{"formula": "PaNiRhGa2", "sg": "P4/nmm", "case": "(112) surface", "xc": "RPBE", "remark": "on (112), C next to Pa, H to Pa and Rh", "dissociative adsorption barrier of gas-phase CH4 (RPBE) [eV]": 1.01, "transition-state energy E_TS for dissociative adsorption of CH4 with the RPBE functional [eV]": 1.01, "RPBE energy of CH4 fragments coadsorbed on neighboring sites [eV]": 0.42}